When half-Heusler LuNiSb (F-43m, #216) is calculated with r2SCAN, the highest Gamma-point phonon wavenumber of the calculated cell is 189.6 cm-1. When tetragonal LaVO4 (I41/amd, #141) is calculated with PBEsol, the highest Gamma-point phonon wavenumber of the calculated cell is 872.0 cm-1. We ran SevenNet-l3i5+D3(BJ) (machine-learned potential) on InBr3 (C2/m) and found that its highest Gamma-point phonon wavenumber of the calculated cell is 188.9 cm-1. When Rb2InBiBr4Cl2 (P1, #1) is calculated with HSE06, the highest Gamma-point phonon wavenumber of the calculated cell is 214.7 cm-1 and the mixing energy relative to Rb2InBiCl6 and Rb2InBiBr6 in the R3 structure is 1.303 meV atom⁻¹. We ran r2SCAN on ZrTiS4 (P-1) and found that its highest Gamma-point phonon wavenumber of the calculated cell is 402.6 cm-1 and its mixing energy relative to TiS2 and ZrS2 in the P21/c structure is 16.10 meV atom⁻¹. When Cs2SrSe2O8 (R-3m) is calculated with HSE06, the highest Gamma-point phonon wavenumber of the calculated cell is 944.2 cm-1. We ran MACE-MPA-0+D3(BJ) (machine-learned potential) on BaSrTlTaO6 (F-43m, #216) and found that its highest Gamma-point phonon wavenumber of the calculated cell is 780.2 cm-1. We ran PBEsol on wakefieldite (YVO4) and found that its highest Gamma-point phonon wavenumber of the calculated cell is 900.2 cm-1. When Sn2SiGe5 (Cm, #8) is calculated with PET-OMat-S (machine-learned potential), the highest Gamma-point phonon wavenumber of the calculated cell is 336.7 cm-1 and the mixing energy relative to SnSi3 and SnGe3 in the Imm2 structure is 11.75 meV atom⁻¹. We ran r2SCAN on SnPbAuI7 (P1, #1) and found that its highest Gamma-point phonon wavenumber of the calculated cell is 185.9 cm-1 and its mixing energy relative to Pb2AuI7 and Sn2AuI7 in the P-1 structure is -0.434 meV atom⁻¹. We ran r2SCAN on CsK3Au2Bi2 (Pm, #6) and found that its highest Gamma-point phonon wavenumber of the calculated cell is 149.6 cm-1. When Ba4Y3LuO10 (Cm) is calculated with HSE06, the highest Gamma-point phonon wavenumber of the calculated cell is 650.6 cm-1 and the mixing energy relative to Ba2Lu2O5 and Ba2Y2O5 in the Ima2 structure is -1.410 meV atom⁻¹. When Al3InO4Cl4 (Fmm2) is calculated with r2SCAN+D3(BJ), the highest Gamma-point phonon wavenumber of the calculated cell is 805.3 cm-1 and the mixing energy relative to InOCl and AlOCl in the Pmmn structure is 40.24 meV atom⁻¹. When Sb2S3 (P-1, #2) is calculated with r2SCAN+D3(BJ), the highest Gamma-point phonon wavenumber of the calculated cell is 352.4 cm-1. We ran r2SCAN on CsRhS2 (Immm, #71) and found that its highest Gamma-point phonon wavenumber of the calculated cell is 413.3 cm-1. When SrPdFeGe2 (F222) is calculated with r2SCAN (remark: doubtful), the highest Gamma-point phonon wavenumber of the calculated cell is 220.1 cm-1.